{"compound": "magnesia", "system": "boron substituting for magnesium adjacent to nitrogen substituting for oxygen (B_Mg–N_O), Cs geometry, charge q = 0", "method": "PBEsol at r2SCAN's lattice", "bond length r(B–N) in the defect centre [angstrom]": 1.418}